Calculated properties

the first transition state in the aqueous cleavage of the Zn-O bond of Zn(OH)(H2O)2-OIn(OH)2(H2O) (a cluster model of an oxide of In, Ga, Zn or Sn, such as IGZO or ITO) by HF (3 further explicit waters, etchant at 1 mol/L, a path on which the metal first binds the new group; at this point: Zn-F forms) was studied in B3LYP-D4/C-PCM, where its angle between the forming bond and the bond to the leaving group equals 82 degrees.